Calculated properties

At the DFT-HSE06 level, BaYMn2O6 (P4/mmm, No. 123) shows a calculated bandgap of 0.00 eV.
According to DFT-PBEsol, Mn5Co3Ni6 (Cm) (remark: doubtful) has a calculated bandgap of 0.00 eV.